Computed values

Task: estimate the HSE06 ΔSCF on r²SCAN+rVV10 geometries result for a Hf atom (bonded to 3 N and 5 C, and to O of the surface) of intact adsorbed HfCp(NMe2)3 on clean (111) facet of bixbyite-structured In2O3 (coverage 0.56 × 10¹⁴ cm⁻²) (remark: not checked against measurements; at best metastable, as a reacted form is lower; less sure for a transition metal in a compound).
Answer: core-level Hf 4f7/2 binding-energy shift (relative to Hf bonded to 3 N and 5 C in gaseous HfCp(NMe2)3) 1.11 eV

Task: estimate the r²SCAN+rVV10 result for the reaction Zn-O + CH3OH → Zn-OCH3 + H-O of one molecule with one Zn-O bond in InGaZnO4 in non-crystalline form (local environment of one typical 1.99 Å bond: 5 O around the attacked Zn, 3 Zn and 1 Ga around the departing O, with angles of 101°, 105° and 132° to the bond at the latter) (remark: a learned potential made the glass; other bonds change too).
Answer: zero-point correction to the energy of the molecule beside the bond before it reacts (relative to the free gas and the empty glass) 0.11 eV and zero-point correction to the reaction energy (from the free gas and the empty glass) 0.08 eV

Task: estimate the r²SCAN-D4//ωB97X-D3(BJ) result for elimination of neutral CO from Rh(CO)(NH3) upon dissociative electron attachment in the gas phase, leaving Rh(NH3)⁻ as loosely associated pieces (remark: not checked against measurements).
Answer: thermochemical threshold energy at 0 K 2.57 eV

Q: What does DFT-r2SCAN give for a V_O carrying 2 extra H atoms near the amorphous SiO2/orthorhombic Hf0.5Zr0.5O2(100) interface (0.7 Å from interface 1, on the orthorhombic Hf0.5Zr0.5O2 side) (remark: one site in one model; a lower state of another sort isn't counted; not checked against measurements)?
A: The binding energy (positive if bound) relative to 2 separate atoms of interstitial H 6.2 Å into the orthorhombic Hf0.5Zr0.5O2 (Fermi level at mid-gap of orthorhombic Hf0.5Zr0.5O2) is 1.23 eV.

Task: estimate the rev-vdW-DF2 result for the reaction Ni(tmeda)Cl2* + Zn* → Ni(tmeda)Cl* + ZnCl* on Ni(111) (tmeda: tetramethylethylenediamine) (remark: this method missed its lab check; only an estimate, as no saddle converged).
Answer: activation barrier from the separately adsorbed reactants 0.21 eV

Q: What does DFT-HSE06 give for F on O's site next to interstitial H in HfSiO4 (space group I41/amd) (charge +1, spin 1/2, about C1 symmetry, nucleus: O with 1 Si at 1.64 Å, 1 H at 1.82 Å and 2 Hf at 2.14 to 2.29 Å, 1.82 Å from the atom with the most spin) (remark: this charge is never the stable one)?
A: The principal ¹⁷O hyperfine value (smallest in size) is -37.0 MHz, the principal ¹⁷O hyperfine value (middle in size) is -37.7 MHz, the principal ¹⁷O hyperfine value (largest in size) is -99.5 MHz and the core-polarization part of the isotropic ¹⁷O hyperfine coupling is 16.7 MHz.

Task: estimate the r²SCAN with HSE06 band edges result for Cd on C's site in Si2CN4 (space group Aea2).
Answer: zero phonon line (electron capture at charge +2) 4.18 eV, relaxation energy (electron capture at charge +2) 1.34 eV, mean phonon energy (electron capture at charge +2) 119 meV, classical barrier to nonradiative capture (electron capture at charge +2) 1.50 eV and emission width at 300 K (electron capture at charge +2) 0.95 eV

Q: What does DFT-HSE06 give for the N–Y complex (N(O)–Y(Zr)) in ordered Hf0.5Zr0.5O2 (space group Pc, #7) (ordered phase of the alloy, minimum-energy defect configuration at each q) (remark: not checked against measurements)?
A: The transition level above valence band (+1/0) is 2.01 eV, the pressure coefficient of the transition level's height above the valence band (+1/0) is -9 meV/GPa and the pressure coefficient of the transition level's depth below the conduction band (+1/0) is 20 meV/GPa.

Q: What does optB88-vdW//rev-vdW-DF2 give for the reaction Mo(CH2CHCH2)Cp(CO)2* → Mo(CH2CCH2)Cp(CO)2* + H* on Mo(321) precovered with 6.6 CO per nm² (supercell area of 1.67 nm²) (remark: the same calculation in rev-vdW-DF2 missed its lab check on clean surfaces' barriers; an adsorbate's ring lies on the surface, and has nearly left its metal; the barrier may be far too high, as the path may not begin at the reactant's lowest pose)?
A: The activation barrier from the adsorbed reactant is 0.68 eV.

Q: What does DFT-HSE06 give for near-interfacial O_i defect in an a-Al2O3/a-InGaZnO4 stack (distance to interface 2 = 5.0 Å, in a-Al2O3, CN(O) = 1 at q = +2, CN(Al) = 3 at q = -2, EF - E_VBM(a-InGaZnO4) = 0, μ referenced to O2 molecules) (remark: one site in one model; not converged with the cell's size; its depth differs with its charge; not checked against measurements)?
A: The formation energy (charge +2) is -1.07 eV and the formation energy (charge -1) is 3.18 eV.

Q: What does rev-vdW-DF2 give for the band of the antisymmetric N-H stretch of NH2 bonded to Hf (the lower in wavenumber of 2 such; one mode per cell) at the reacting site after the step N-HfCl2(NH2)* + NH3 → N-HfCl(NH2)2* + HCl (earlier: HfCl4 binds at N-H and loses Cl as HCl, then NH3 replaces the grafted group's Cl with NH2, releasing HCl) on (0001) face of beta-Si3N4 carrying 6.0 NH2 sites and 6.0 NH sites per nm² (1.5 nm² surface cell) (remark: the product may have lower forms)?
A: The mean length of the stretching bonds is 1.028 Å.

Q: What does DFT-HSE06 give for the C–Ca complex (C(Al)–Ca(Al)) in alpha-Al2O3 (charge -3, spin 1/2, about C1 symmetry, nucleus: Al with 3 O at 1.77 to 1.86 Å and 1 C at 2.04 Å, 2.04 Å from the atom with the most spin)?
A: The net spin on the atom (in its Voronoi cell) is 0.013 electrons, the net s spin on the atom (in its PAW sphere) is 0.003 electrons, the net p spin on the atom (in its PAW sphere) is 0.004 electrons and the net d spin on the atom (in its PAW sphere) is 0.003 electrons.

Task: estimate the HSE06 on r²SCAN geometries result for an O atom (bonded to 2 In and 2 Zn; 3.20 Å from the defect) at interstitial H (charge -1; as a hydroxyl; nearest metals Zn at 2.4 Å, Zn at 2.4 Å, Zn at 2.5 Å, In at 2.5 Å and In at 3.1 Å) in amorphous In-Zn oxide (In:Zn = 5:1) (remark: such values missed their lab check; a learned potential made the glass; metals trap two of the electrons, and in HSE06 such forms are almost never as stable as charge +1; includes a lasting rearrangement of the glass).
Answer: quadrupole coupling C_Q of ¹⁷O -2.11 MHz

Q: What does B2GP-PLYP-D3(BJ)//ωB97X-D3(BJ) give for the gas-phase dissociative electron attachment e⁻ + Cu(acac)(py) → Cu(py) + acac⁻ (acac: acetylacetonato, py: pyridine) (remark: not checked against measurements)?
A: The thermochemical threshold energy at 0 K is 1.52 eV.

Q: What does LAK on r²SCAN geometries give for an In atom (bonded to 5 O; 3.81 Å from the defect) at interstitial H (charge +1; as a hydroxyl; nearest metals Zn at 2.5 Å, Zn at 2.5 Å, Zn at 2.5 Å, Zn at 2.6 Å and Zn at 2.8 Å) in amorphous InGaZnO_x (In/Ga/Zn molar ratio 5/1/6) (remark: such values missed their lab check, which had only other elements; a learned potential made the glass; includes a lasting rearrangement of the glass)?
A: The quadrupole coupling C_Q of ¹¹⁵In is 183 MHz.

Q: What does r²SCAN+rVV10 give for Si-alloyed polar Pca2₁ Hf0.75Zr0.25O2 with Si on 6.25% of cation sites (stress-free, single Hf23Zr7Si2O64 special quasirandom structure, collective polarization reversal through the nonpolar tetragonal intermediate) (remark: not checked against measurements; the path passes a structure below both polar states; the tetragonal structure is distorted)?
A: The switching barrier is 17.9 meV per formula unit.

Q: What does ωB97M-V/SMD//B3LYP-D4 give for the aqueous cleavage of the Si-O bond of SiF3-OSiH3 (a cluster model of SiO2) by acid hydrolysis with H3O⁺ (no further explicit waters, etchant at 1 mol/L, associative path) (remark: this method missed its lab check; with so few waters the separated reactants lie too high, so the etchant seems too reactive)?
A: The Gibbs energy of the first transition state relative to the separated reactants (Si-O forms and H transfer, 25 °C) is 109.9 kJ/mol, the Gibbs energy of the intermediate relative to the separated reactants (adduct, 25 °C) is 68.4 kJ/mol, the Gibbs energy of the second transition state relative to the separated reactants (Si-O breaks and H transfer, 25 °C) is 109.1 kJ/mol and the Gibbs energy of the product complex relative to the separated reactants (25 °C) is 52.7 kJ/mol.

Task: estimate the DFT-HSE06 result for F on O's site in amorphous Ga-Zn oxide (Ga:Zn = 5:1) (mean over sites) (remark: a learned potential made the glass; not checked against measurements; a lower hop is often missed; one hop doesn't show how mobile it is).
Answer: lowest single-hop barrier (charge +1, F moves to another place) 1.29 eV

Task: estimate the rev-vdW-DF2 result for the band of the symmetric C-H stretch of CH3 bonded to N (the higher in wavenumber of 2 such; 2 modes per cell) at the reacting site after the step Hf(NEtMe)4 → Hf(NEtMe)3* + NEtMe* on bare Ge(100), with buckled dimers (p(2×2)) (1.3 nm² cell) (remark: the product may have lower forms).
Answer: mean length of the stretching bonds 1.106 Å

Task: estimate the DFT-HSE06 result for the V_O + 2H defect close to the Al2O3/In0.5Ga0.5As(110) interface (distance to interface 1: 0.3 Å, in the a-Al2O3 that adjoins the (110)-oriented top surface of In0.5Ga0.5As there) (remark: one site in one model; includes a wider rearrangement of the stack; not checked against measurements).
Answer: binding energy (positive if bound) relative to 2 separate atoms of interstitial H 6.0 Å into the amorphous Al2O3 (Fermi level at the VBM of In0.5Ga0.5As) 0.91 eV, binding energy (positive if bound) relative to 2 separate atoms of interstitial H 6.0 Å into the amorphous Al2O3 (Fermi level at mid-gap of In0.5Ga0.5As) -0.13 eV and binding energy (positive if bound) relative to 2 separate atoms of interstitial H 6.0 Å into the amorphous Al2O3 (Fermi level at the CBM of In0.5Ga0.5As) -1.17 eV

Task: estimate the RPBE result for interstitial B at the coincidence interface of IrAl(110) with Ta-terminated WC-type TaN(0001) (one solute atom per 1.14 nm², matched at 9:16 surface cells, rotated by 5.9°, TaN strained by -0.4% and -4.2%) (remark: the same calculation in r2SCAN missed its lab check; an idealized interface, with no sites tried inside the TaN; the conductor would break within itself first).
Answer: Rice-Wang change in the work of separation per solute atom (negative if embrittling) (solute on the TaN fracture surface) 0.21 eV

Q: What does binary-encounter-Bethe (BEB) theory on G0W0 levels//ωB97X-D3(BJ) give for gaseous SiCl(NH2)3 (name: triaminochlorosilane) (remark: not checked against measurements)?
A: The electron-impact ionization rate coefficient (Maxwellian electrons, kT = 2 eV) is 3.6e-16 m³/s, the electron-impact ionization rate coefficient (Maxwellian electrons, kT = 3 eV) is 3e-15 m³/s, the electron-impact ionization rate coefficient (Maxwellian electrons, kT = 5 eV) is 2e-14 m³/s and the electron-impact ionization rate coefficient (Maxwellian electrons, kT = 10 eV) is 1e-13 m³/s.

Q: What does HSE06 on r²SCAN geometries give for the nearest metal to an H on metal at interstitial H (charge -1) in amorphous InGaZnO_x (In/Ga/Zn molar ratio 1/4/1) (remark: such values missed their lab check; a learned potential made the glass; some sites include a lasting rearrangement of the glass; most sites probably have a lower form)?
A: The size of the quadrupole coupling C_Q of ⁶⁷Zn (mean over 5 sites where that is Zn) is 24.8 MHz, the size of the quadrupole coupling C_Q of ⁶⁷Zn (lowest of 5 sites where that is Zn) is 15.5 MHz, the size of the quadrupole coupling C_Q of ⁶⁷Zn (highest of 5 sites where that is Zn) is 30.4 MHz, the scatter (1σ) of the size of the quadrupole coupling C_Q of ⁶⁷Zn (over 5 sites where that is Zn) is 5.8 MHz, the size of the quadrupole coupling C_Q of ⁷¹Ga (mean over 21 sites where that is Ga) is 19.7 MHz and the size of the quadrupole coupling C_Q of ⁷¹Ga (lowest of 21 sites where that is Ga) is 5.8 MHz.

Q: What does HSE06 ΔSCF on r²SCAN+rVV10 geometries give for a surface O atom (bonded to H and Si, and to Ti of the adsorbate; 3.3 Å below the adsorbate-free surface's top heavy atom) beside intact adsorbed TiBr4 on α-cristobalite SiO2(101) with 2.4 OSiMe3 and 2.4 OH per nm² (coverage 0.61 per nm²) (remark: its lab check passed, but had no case like this; one of several forms of this termination)?
A: The core-level O 1s binding energy (from the vacuum level of the adsorbate-free surface, calibrated to one measured line) is 538.31 eV and the core-level O 1s binding-energy shift (relative to the substrate's own line) is 1.08 eV.